Calculated properties

With PBEsol, we obtain for an antimony substitutional on silicon in tetragonal yttrium disilicide (1-in-36 replacement) (remark: doubtful) a ΔE$_{sub}$ of 1.2 eV. Calculations on a hafnium substitutional on calcium in SrCaAg$_3$ [Cmcm, orthorhombic] (1-in-6 replacement) with r2SCAN yield a ΔE$_{sub}$ of 1.6 eV. Calculations on Br substituting for Ge in hexagonal-diamond Ge [P63/mmc] (1 in 48) with PET-MAD-S 1.6 (machine-learned potential) yield a ΔE$_{sub}$ of 2.5 eV. Calculations on a gallium substitutional on zinc in Y$_2$ZnAl [Fm$\bar{3}$m, cubic] (1-in-8 replacement) with r2SCAN yield a ΔE$_{sub}$ of -0.5 eV. Calculations on Y substituting for Ba in BaCaO2 [Pnma] (1 in 8) with BLYP (remark: doubtful: it includes the strain energy of another functional's geometry) yield a ΔE$_{sub}$ of 0.8 eV. Calculations on a titanium substitutional on calcium in CaCu$_4$In [F$\bar{4}$3m, cubic] (1-in-4 replacement) with PBEsol yield a ΔE$_{sub}$ of 0.4 eV. Calculations on an antimony substitutional on aluminum (site 1 of 3) in TiAl$_2$ [Cmmm, orthorhombic] (1-in-24 replacement) with HSE06 yield a ΔE$_{sub}$ of 1.0 eV. Calculations on Zr substituting for Ba in BaAg2In2 [Cmme] (1 in 6) with PET-OMat-S (machine-learned potential) (remark: doubtful: the cell's symmetry or starting geometry may have kept it from a lower structure) yield a ΔE$_{sub}$ of 2.4 eV. Calculations on V substituting for Ta in Ti3TaC2N2 [R-3m] (1 in 4) with PET-MAD-S 1.6 (machine-learned potential) yield a ΔE$_{sub}$ of 0.3 eV. Calculations on Ga substituting for Al in NbAuAl [P-6m2] (1 in 12) with r2SCAN+SOC (remark: doubtful: it includes the strain energy of another functional's geometry) yield a ΔE$_{sub}$ of 0.2 eV. With MACE-MPA-0 (machine-learned potential), we obtain for a mercury substitutional on gallium (site 2 of 3) in Ga$_3$Al$_5$As$_7$Sb [Cm, monoclinic] (1-in-6 replacement) a ΔE$_{sub}$ of 1.3 eV. With r2SCAN+SOC, we obtain for a calcium substitutional on barium (12-fold site) in tI32-BaGe$_3$ (1-in-8 replacement) (remark: doubtful: it includes the strain energy of another functional's geometry) a ΔE$_{sub}$ of 0.5 eV. With PBEsol, we obtain for a magnesium substitutional on calcium in SrCa$_2$Pt$_9$ [C2/m, monoclinic] (1-in-6 replacement) a ΔE$_{sub}$ of 1.2 eV. With BEEF-vdW, we obtain for a tin substitutional on palladium in Pd$_2$In$_3$ [P$\bar{3}$m1, trigonal] (1-in-12 replacement) (remark: doubtful: it includes the strain energy of another functional's geometry) a ΔE$_{sub}$ of 1.9 eV. Calculations on a bismuth substitutional on cadmium in zinc-blende cadmium(II) selenide (1-in-16 replacement) with HSE06 (remark: doubtful: it includes the strain energy of another functional's geometry) yield a ΔE$_{sub}$ of 2.7 eV. With SOGGA, we obtain for a bromine substitutional on oxygen (5-fold site) in Ba$_4$Ir$_2$O$_9$ [P$\bar{3}$m1, trigonal] (1-in-18 replacement) (remark: doubtful: it includes the strain energy of another functional's geometry) a ΔE$_{sub}$ of 1.2 eV. Calculations on a phosphorus substitutional on nitrogen (site 3 of 5) in Hf$_3$Nb$_4$C$_2$N$_5$ [P1, triclinic] (1-in-10 replacement) with r2SCAN+rVV10 yield a ΔE$_{sub}$ of 3.4 eV. Calculations on a cobalt substitutional on nickel in V$_7$Ni [Im$\bar{3}$m, cubic] (1-in-4 replacement) with PET-OMat-S (machine-learned potential) yield a ΔE$_{sub}$ of -0.3 eV. With LDA, we obtain for a sulfur substitutional on arsenic (site 7 of 7) in InGa$_5$AlAs$_7$ [Cm, monoclinic] (1-in-21 replacement) (remark: doubtful: it includes the strain energy of another functional's geometry) a ΔE$_{sub}$ of 0.1 eV. With HSE06, we obtain for an iron substitutional on platinum (11-fold site) in Pt$_2$Si (diplatinum silicide) [P31m, trigonal] (1-in-18 replacement) a ΔE$_{sub}$ of 0.4 eV. With rev-vdW-DF2, we obtain for an aluminum substitutional on gallium (site 1 of 2) in InGaSe$_2$ [R3m, rhombohedral] (1-in-8 replacement) a ΔE$_{sub}$ of -0.4 eV. With r2SCAN+rVV10, we obtain for a tin substitutional on gallium in Sc$_2$Ni$_4$GaGe$_3$ [P$\bar{4}$m2, tetragonal] (1-in-4 replacement) a ΔE$_{sub}$ of 0.9 eV. With MACE-MPA-0 (machine-learned potential), we obtain for a gold substitutional on cobalt (site 3 of 3) in RuCoAl$_2$ [P4mm, tetragonal] (1-in-12 replacement) a ΔE$_{sub}$ of 0.4 eV. With HSE06, we obtain for an indium substitutional on germanium in BaNi$_3$Ge$_2$ [P6$_3$/mmc, hexagonal] (1-in-12 replacement) a ΔE$_{sub}$ of 0.9 eV. With r2SCAN, we obtain for a silver substitutional on palladium (next to 2 Mg, 4 Mn and 6 Pd) in MgMn$_2$Pd$_5$ [C2/m, monoclinic] (1-in-20 replacement) a ΔE$_{sub}$ of 0.8 eV. Calculations on a palladium substitutional on lithium in KLi$_2$AcBi$_2$ [P$\bar{3}$m1, trigonal] (1-in-8 replacement) with PBEsol (remark: doubtful) yield a ΔE$_{sub}$ of 0.6 eV. With PBEsol, we obtain for a tin substitutional on zirconium in reidite (zirconium(IV) silicate) [I4$_1$/a, tetragonal] (1-in-8 replacement) a ΔE$_{sub}$ of 6.2 eV. With PBEsol, we obtain for O substituting for C (site 2 of 2) in Zr5C4N [C2/m] (1 in 12) a ΔE$_{sub}$ of -4.3 eV. With rev-vdW-DF2, we obtain for a titanium substitutional on scandium in ScRh$_3$C [Pm$\bar{3}$m, cubic] (1-in-8 replacement) (remark: doubtful: it includes the strain energy of another functional's geometry) a ΔE$_{sub}$ of 1.3 eV. Calculations on a bismuth substitutional on antimony in Al$_2$AsSb [R$\bar{3}$m, rhombohedral] (1-in-13 replacement) with PET-MAD-S 1.6 (machine-learned potential) yield a ΔE$_{sub}$ of 0.3 eV. Calculations on a nickel substitutional on zinc in Ag$_5$ZnSb [P4/mmm, tetragonal] (1-in-4 replacement) with optB86b-vdW (remark: doubtful: it includes the strain energy of another functional's geometry) yield a ΔE$_{sub}$ of 0.8 eV. Calculations on a platinum substitutional on nickel in Mg$_2$NiO$_4$ [Imma, orthorhombic] (1-in-4 replacement) with r2SCAN+rVV10 yield a ΔE$_{sub}$ of 0.5 eV.